compound, system, theory, remark, impurity segregation energy with respect to a substitutional lattice site in bulk NiSi₂ (negative if bound) [eV]
Al substituting for Ni at the coincidence interface of Si-terminated NiSi2(111) with N-terminated TiN(111), "substituting on the most compressed Ni site, one solute atom per 0.88 nm², matched at 7:12 surface cells, rotated by 10.9°, TiN strained by -2.8% and -2.8%", r2SCAN meta-GGA, "not checked against measurements; an idealized interface, with no sites tried inside the TiN; the solute relaxes over 1 Å off that site", -0.51